First-principles data

Calculations on orthorhombic Fr₂K₆SeTe₃ (#42) with DFT (r2SCAN) yield an enthalpy of formation of -1.2 eV per atom.
Calculations on monoclinic AcBiNa₂Se₄ (#10) with r²SCAN+SOC yield an average volume per atom of 29 Å³/atom.
With MACE-MPA-0 (machine-learned potential), we obtain for rhombohedral Cd₃S₄SeZn₂ (#160) an average volume per atom of 24 Å³/atom.
With DFT-LDA, we obtain for Ba2SrIn3Sn3H3 (R3) an average volume per atom of 24 Å³/atom.
With HSEsol, we obtain for TiCrMo (Imma) an average volume per atom of 14 Å³/atom.
Calculations on orthorhombic MoNb₂Ru (#47) with PET-OMAD-S (machine-learned potential) yield an incompressibility of 219 GPa.
Calculations on In2Ga6Se7S (P3m1) with HSE06+D3(BJ) yield a me* of 0.16 m₀.
With DFT (r2SCAN), we obtain for orthorhombic ordered Sc₀.₇₅Ga₀.₂₅N (#65) ((010)-plane biaxial strain: -1%) (remark: without LO-TO splitting) a highest phonon wavenumber at q = 0 (without LO–TO splitting) of 693 cm⁻¹.
With DFT (PBEsol), we obtain for tetragonal Al₄IrSi₂Sr (#123) a stiffness matrix element C33 of 165.9 GPa, a stiffness matrix element C44 of 61.12 GPa, a VRH Poisson's ratio of 0.260, a polycrystalline longitudinal sound velocity of 5.852 km s⁻¹, a transverse elastic wave velocity in the polycrystal of 3.335 km s⁻¹ and an elastic Debye temperature θD of 419.1 K.
Calculations on hexagonal Ga₃NiPt₂Zr₃ (#189) with PET-OMat-S (machine-learned potential) (remark: without LO-TO splitting) yield a highest phonon wavenumber at q = 0 (without LO–TO splitting) of 231 cm⁻¹.
Calculations on triclinic Mo₂SSe₇W₂ (#1) with PET-OMat-S+D3(BJ) (machine-learned potential) yield an average volume per atom of 20 Å³/atom.
With DFT (r2SCAN), we obtain for rhombohedral BiMg₂N (#166) a lowest optical phonon frequency at Γ (imaginary shown as negative) of 44.60 cm⁻¹.
Calculations on rhombohedral ordered Ba₀.₅Sr₀.₅Te (#166) (-1.5% uniaxial deformation along [112̄0]) with DFT (r2SCAN) yield a strain-induced change in total energy of 1.209 meV atom⁻¹ and a stress along the uniaxial loading direction (positive for tension) of -0.632 GPa.
With PBEsol+D3(BJ), we obtain for triclinic Au₂In₅Sn₃ (#1) (remark: doubtful) a density of states within about 0.4 eV of the Fermi energy of 0.412 states/eV per atom.
With hybrid DFT (HSE06), we obtain for Cu2Ni2AgAuIn4 (Cm) an enthalpy of formation of -0.1 eV per atom.
With DFT (PBEsol), we obtain for rhombohedral LaLuO₆SiZn (#146) (remark: without LO-TO splitting) a highest phonon wavenumber at q = 0 (without LO–TO splitting) of 733 cm⁻¹.
With hybrid DFT (HSE06), we obtain for beta-gallium(III) oxide (#12) a calculated energy band gap of 4.1 eV. Experimentally, Ga2O3 (C2/m) has a band gap of 4.8 eV (approximate).
With vdW-DF2, we obtain for monoclinic BrClGe (#12) an average volume per atom of 31 Å³/atom.
Calculations on tetragonal CuMoTi (#129) (+1.5% (100) biaxial strain, out-of-plane dimension fixed) with DFT-LDA yield a density of states within about 0.2 eV of the Fermi energy of 0.556 states/eV per atom.
With DFT (r2SCAN), we obtain for trigonal Al₂As₃In₂P (#156) ((101̄0)-plane biaxial strain: -1.2%) a lowest optical phonon frequency at Γ (imaginary shown as negative) of 41.90 cm⁻¹.
Calculations on monoclinic PtS₂SeSnTe (#12) (+2.4% uniaxial deformation along [010]) with r²SCAN+D3(BJ) yield a longest S bond length in the first coordination shell of 2.642 Å and a mean transverse strain ε_trans of -1.123 %.
With DFT (PBEsol), we obtain for calcite calcium carbonate (#167) a lowest optical phonon frequency at Γ (imaginary shown as negative) of 98.34 cm⁻¹.
With DFT (r2SCAN), we obtain for tetragonal OPt₄S₃ (#121) a calculated energy band gap of 0.4 eV.
With WC, we obtain for orthorhombic GeO₈Si₂Sn (#71) a calculated smallest direct gap of 1.952 eV.
With HSE03, we obtain for cubic Al₂OSc₆ (#225) a VRH Poisson's ratio of 0.244, a polycrystalline longitudinal sound velocity of 6.823 km s⁻¹, a transverse elastic wave velocity in the polycrystal of 3.970 km s⁻¹ and an elastic Debye temperature θD of 489.7 K.
With DFT (PBEsol), we obtain for BaCdF4 (Cmc21) (on the lattice of BaMgF4) a lowest optical phonon frequency at Γ (imaginary shown as negative) of 44.96 cm⁻¹, a mean electronic dielectric constant ε∞ of 2.722 and a directionally averaged long-wavelength refractive index of 1.650.
With DD-r²SCANH, we obtain for monoclinic ClHIK (#6) (at 2 GPa) a calculated smallest direct gap of 6.293 eV.
With vdW-DF-C09, we obtain for trigonal AlGaN₃Sc (#156) (+1.5% (0001) biaxial strain, out-of-plane dimension fixed) a calculated smallest direct gap of 2.175 eV.
Calculations on SO2 (Aea2) with HSE06+D3(BJ) yield an enthalpy of formation of -1.1 eV per atom.
With r²SCAN-L, we obtain for YSc3Al4Pb4 (Cm) (on the lattice of YSc3Al4Ge4) a density of states within about 0.4 eV of the Fermi energy of 0.344 states/eV per atom.
Calculations on Mo3Ag (P2/m) with PET-OMat-S (machine-learned potential) yield an incompressibility of 181 GPa.
Calculations on cubic AgAlCuSc (#216) with hybrid DFT (HSE06) yield an average volume per atom of 16 Å³/atom.